DFT results

Formula; Space group; System; Theory; Remark; Result
PbSn2Ti3Zr3; P-62m; -; PBEsol+DMFT; -; "largest screened d-shell local moment in the paramagnetic phase 0.186 μB; highest instantaneous on-site magnetic moment of the d electrons 1.678 μB; quasiparticle mass enhancement factor m*/mb 1.165"
InPt2Ti2; P4/mbm; (100) slab, 7.4-Å-thick slab; PBEsol+DMFT; -; "largest screened d-shell local moment in the paramagnetic phase 0.294 μB; highest instantaneous on-site magnetic moment of the d electrons 1.625 μB; quasiparticle mass enhancement factor m*/mb 1.195"
Co; P6/mmm; (0001) slab, 3.2-Å-thick slab; PBEsol+DMFT; -; "largest screened d-shell local moment in the paramagnetic phase 1.604 μB; highest instantaneous on-site magnetic moment of the d electrons 1.880 μB; quasiparticle mass enhancement factor m*/mb 4.777"
MnSn4Te5; I4; (110) surface, 20.7 Å film; PBEsol+DMFT; not the ground state; "largest screened d-shell local moment in the paramagnetic phase 4.818 μB; highest instantaneous on-site magnetic moment of the d electrons 4.838 μB"
Al3Mn; I4/mmm; Ga_Al (site 1 of 2), 1 out of 27; PBEsol+DMFT; -; "largest screened d-shell local moment in the paramagnetic phase 1.726 μB; highest instantaneous on-site magnetic moment of the d electrons 2.415 μB"
Fe6Ge2P; P-62m; V_Ge×, 27 atoms per supercell; PBEsol+DMFT; -; "largest screened d-shell local moment in the paramagnetic phase 2.000 μB; highest instantaneous on-site magnetic moment of the d electrons 2.418 μB"
Nb3Ir; Pm-3n; -; PBEsol+DMFT; -; "largest screened d-shell local moment in the paramagnetic phase 0.071 μB; highest instantaneous on-site magnetic moment of the d electrons 1.719 μB"
RhGa8Se7; Pm; middle dopant pair; PBEsol+DMFT; -; "largest screened d-shell local moment in the paramagnetic phase 0.117 μB; highest instantaneous on-site magnetic moment of the d electrons 1.149 μB"
RbVBr3; -; (10-10) film, about 13 Å thick, with Na for the outermost Rb; PBEsol+DMFT; -; "largest screened d-shell local moment in the paramagnetic phase 2.955 μB; highest instantaneous on-site magnetic moment of the d electrons 3.047 μB"
CoMn; Pm-3m; -; PBEsol+DMFT; -; "largest screened d-shell local moment in the paramagnetic phase 3.245 μB; highest instantaneous on-site magnetic moment of the d electrons 3.474 μB"
NiFe3Zr3Ge2; P31m; -; PBEsol+DMFT; -; "largest screened d-shell local moment in the paramagnetic phase 1.402 μB; highest instantaneous on-site magnetic moment of the d electrons 2.211 μB"
alpha-Cu3V2O8; P-1; Co substituting for V, 1 in 4; PBEsol+DMFT; -; largest screened d-shell local moment in the paramagnetic phase 0.856 μB
Sn2VBaF8; P-1; (010) slab, 5.5-Å-thick slab; PBEsol+DMFT; -; "largest screened d-shell local moment in the paramagnetic phase 2.926 μB; highest instantaneous on-site magnetic moment of the d electrons 2.979 μB"
Cu2Sb-type AlMnGe; P4/nmm; Co_Al, 12.5% Co-doped; PBEsol+DMFT; -; "largest screened d-shell local moment in the paramagnetic phase 2.206 μB; highest instantaneous on-site magnetic moment of the d electrons 2.744 μB"
TlFeBr3; Pnma; -; PBEsol+DMFT; -; "largest screened d-shell local moment in the paramagnetic phase 3.852 μB; highest instantaneous on-site magnetic moment of the d electrons 3.872 μB"
Mn2Pd3Cu; P4/mmm; -; PBEsol+DMFT; not the ground state; "largest screened d-shell local moment in the paramagnetic phase 4.032 μB; highest instantaneous on-site magnetic moment of the d electrons 4.109 μB"
RbCuCl3; I4/mcm; -; PBEsol+DMFT; -; "largest screened d-shell local moment in the paramagnetic phase 0.029 μB; highest instantaneous on-site magnetic moment of the d electrons 0.489 μB; quasiparticle mass enhancement factor m*/mb 1.021"
CrPS3Te; C2/m; 2D slab, thickness of 2 layers; PBEsol+DMFT; -; "largest screened d-shell local moment in the paramagnetic phase 3.176 μB; highest instantaneous on-site magnetic moment of the d electrons 3.389 μB"
RuFe3Sc2C2P2; Cm; -; PBEsol+DMFT; -; "largest screened d-shell local moment in the paramagnetic phase 0.237 μB; highest instantaneous on-site magnetic moment of the d electrons 1.709 μB; quasiparticle mass enhancement factor m*/mb 1.255"
NiCoLaAs2; Cmme; Si_As (4-fold site), 1 out of 12; PBEsol+DMFT; -; "largest screened d-shell local moment in the paramagnetic phase 0.143 μB; highest instantaneous on-site magnetic moment of the d electrons 1.379 μB"
Cu3Ni3Co; R3m; -; PBEsol+DMFT; -; "largest screened d-shell local moment in the paramagnetic phase 0.917 μB; highest instantaneous on-site magnetic moment of the d electrons 1.634 μB; quasiparticle mass enhancement factor m*/mb 2.232"
Ti3C2N; C2/m; Zr_Ti (site 2 of 2), 1 out of 15; PBEsol+DMFT; -; "largest screened d-shell local moment in the paramagnetic phase 0.064 μB; highest instantaneous on-site magnetic moment of the d electrons 1.483 μB"
bcc Fe; -; Ge_Fe, 1 out of 32; PBEsol+DMFT; -; "largest screened d-shell local moment in the paramagnetic phase 1.875 μB; highest instantaneous on-site magnetic moment of the d electrons 2.382 μB"
PtMn3; Pm-3m; -; PBEsol+DMFT; -; "largest screened d-shell local moment in the paramagnetic phase 1.389 μB; highest instantaneous on-site magnetic moment of the d electrons 2.461 μB; quasiparticle mass enhancement factor m*/mb 3.019"
TiMnGaC; P63mc; (10-10) surface, 5.1 Å film; PBEsol+DMFT; -; "largest screened d-shell local moment in the paramagnetic phase 1.563 μB; highest instantaneous on-site magnetic moment of the d electrons 2.465 μB; quasiparticle mass enhancement factor m*/mb 2.249"
CsCl-type CoTi; -; -; PBEsol+DMFT; -; "largest screened d-shell local moment in the paramagnetic phase 0.494 μB; highest instantaneous on-site magnetic moment of the d electrons 1.626 μB"
RuFe3Y2As2P2; C2; -; PBEsol+DMFT; -; "largest screened d-shell local moment in the paramagnetic phase 0.254 μB; highest instantaneous on-site magnetic moment of the d electrons 1.703 μB; quasiparticle mass enhancement factor m*/mb 1.272"
Ni6Pt2Fe; C2/m; -; PBEsol+DMFT; -; "largest screened d-shell local moment in the paramagnetic phase 2.636 μB; highest instantaneous on-site magnetic moment of the d electrons 2.832 μB"
anti-CdI2-type Ti2O; P-3m1; W_Ti, 1 out of 18; PBEsol+DMFT; -; "largest screened d-shell local moment in the paramagnetic phase 0.100 μB; highest instantaneous on-site magnetic moment of the d electrons 1.577 μB"
thortveitite-type In2Ge2O7; -; Mo_In, 1 out of 6; PBEsol+DMFT; -; "largest screened d-shell local moment in the paramagnetic phase 2.791 μB; highest instantaneous on-site magnetic moment of the d electrons 2.949 μB"
Ru2Cr; C2/m; (001) slab, 6.0-Å-thick slab; PBEsol+DMFT; -; "largest screened d-shell local moment in the paramagnetic phase 1.811 μB; highest instantaneous on-site magnetic moment of the d electrons 2.743 μB; quasiparticle mass enhancement factor m*/mb 2.504"
NbBr2I2; Immm; -; PBEsol+DMFT; -; "largest screened d-shell local moment in the paramagnetic phase 0.064 μB; highest instantaneous on-site magnetic moment of the d electrons 1.607 μB"